Computed values

## divanadium hydride (V2H) (I4_1/amd), (001) plane strained biaxially by -3%, remaining dimensions unchanged
GGA-PBEsol results
average DOS within approximately ±0.4 eV of the Fermi level: 0.649 states/eV per atom
average in-plane stress (σ_xx + σ_yy)/2 (tensile > 0): -17.52 GPa

## NaMg14Nb (P-6m2)
LDA (VWN) results
average DOS within approximately ±0.4 eV of the Fermi level: 0.549 states/eV per atom

## In4AlGaN3P3 (P3m1)
PW91 results
average DOS within approximately ±0.4 eV of the Fermi level: 0.081 states/eV per atom

## RbTaF3 (rubidium tantalum fluoride) (Pm-3m), at the lattice parameters of RbVF3
r²SCAN results
remark: doubtful: a missing or small moment may come from starting with too little spin, or none
average DOS within approximately ±0.4 eV of the Fermi level: 0.852 states/eV per atom

## Mn-Pt-Ga compound Mn2PtGa (Pmmm), +2% uniaxial deformation along [010], cell otherwise fixed
GGA-PBEsol results
average DOS within approximately ±0.4 eV of the Fermi level: 0.785 states/eV per atom
highest spin magnetic moment among all atomic sites: 3.131 μ_B
ΔE vs. the undeformed cell: 3.406 meV per atom
stress along the uniaxial loading direction (positive for tension): 4.259 GPa

## ReNb3S4Se4 (P3m1)
LDA results
average DOS within approximately ±0.4 eV of the Fermi level: 0.685 states/eV per atom

## orthorhombic copper germanium selenide
r²SCAN results
average DOS within approximately ±0.4 eV of the Fermi level: 0.161 states/eV per atom

## PbSiGe2 (Ima2), C2-ordered
GGA-PBEsol results
average DOS within approximately ±0.4 eV of the Fermi level: 0.156 states/eV per atom
relative energy vs. P-4m2 ordering: 10.98 meV per atom

## Mn-Ni-Pd compound Mn4Ni3Pd (Im-3m), (111)-plane biaxial strain: +1%
LDA results
average DOS within approximately ±0.4 eV of the Fermi level: 0.879 states/eV per atom
highest spin magnetic moment among all atomic sites: 3.095 μ_B
ΔE vs. the undeformed cell: 2.617 meV per atom
average in-plane stress (σ_xx + σ_yy)/2 (tensile > 0): 3.940 GPa

## NbTaN2 (Imm2)
GGA-PBEsol results
average DOS within approximately ±0.4 eV of the Fermi level: 0.118 states/eV per atom
ΔE relative to the P-6m2 ordered structure (25% unlike pairs): 0.466 meV per atom

## Li2MnTa3O8 (lithium manganese tantalum oxide) (R3m), +3% [0001] uniaxial strain
GGA-PBEsol results
average DOS within approximately ±0.4 eV of the Fermi level: 0.280 states/eV per atom
spin polarization near E_F: 6.65 %
highest spin magnetic moment among all atomic sites: 4.167 μ_B
ΔE vs. the undeformed cell: 3.376 meV per atom
stress along the uniaxial loading direction (positive for tension): 3.573 GPa

## Mo7CrN8 (P3m1)
WC results
remark: doubtful: the average over energy may be far from the value at the Fermi level itself, and can even change the other way
average DOS within approximately ±0.4 eV of the Fermi level: 0.436 states/eV per atom